First-principles data

According to r²SCAN+U, Co3Mn3Sn2O16 (Cm) has a m*_DOS (electrons) of 10 m_e, a N_c at 300 K of 8.1e+20 per cm³, an energy offset of the next same-spin conduction band of 0.01 eV, an effective mass of a hole (m*_h) of 23 m_e, a m*_DOS,h of 17 m_e and a valence-band effective DOS at 300 K of 1.8e+21 per cm³.